r²SCAN predicts that Al2S3 (Cc, #9) has an electron effective mass of 0.44 mₑ.